Simulation summary

compound	space group	system	method	remark	greatest distance moved by any host atom [angstrom]
PdF5	C2/c	neutral F interstitial, 36-atom cell	r2SCAN+D3(BJ)	-	1.323
Ga6AlPAs6	R3m	neutral Cu interstitial, 42-atom cell	r2SCAN	-	0.162
monoclinic In5Sn2	No. 12	neutral interstitial H (H_{i}), 28-atom simulation cell	r2SCAN	-	0.656
monoclinic Na3InP2O8	No. 12	neutral interstitial He (He_{i}), 42-atom simulation cell	r2SCAN	-	0.118
tetragonal AgHg2InSe4	No. 121	neutral interstitial H (H_{i}), 32-atom simulation cell	PBEsol	-	0.831
tetragonal TiPt	No. 123	neutral interstitial O (O_{i}), 32-atom simulation cell	r2SCAN	-	0.297
Cd2ZnSSe2	Pm	neutral Zn interstitial, 48-atom cell	r2SCAN	-	0.311
rhombohedral Ga5N4P	No. 160	neutral Ga self-interstitial (Ga_{i}), 30-atom simulation cell	r2SCAN	-	1.537
hexagonal Ta4V3	No. 191	neutral missing vanadium atom (Va_{V}), 28-atom simulation cell	r2SCAN	-	0.149
monoclinic Ge9Si5	No. 8	neutral Si self-interstitial (Si_{i}), 42-atom simulation cell	r2SCAN	doubtful: the result may have an error that comes from the set-up or the analysis	2.400
CaCu2Zn2	I4/mmm	neutral Cu interstitial, 25-atom cell	r2SCAN	-	0.748
tetragonal TaRuPt2	No. 123	neutral interstitial O (O_{i}), 32-atom simulation cell	r2SCAN	-	0.248
rhombohedral ordered W0.5Mo0.5S0.5Se1.5	No. 160	neutral S self-interstitial (S_{i}), 24-atom simulation cell	r2SCAN+D3(BJ)	-	1.476
monoclinic Ba2Pd6BAs	No. 12	neutral missing Pd atom (v_{Pd}), 30-atom simulation cell	r2SCAN	-	0.273
monoclinic In3Ga3AsSb5	No. 8	neutral Ga self-interstitial (Ga_{i}), 36-atom simulation cell	r2SCAN	-	0.108
cubic Sc2Co6B	No. 225	neutral antisite B on the Co sublattice (B_{Co}), 36-atom simulation cell	PBEsol	-	0.219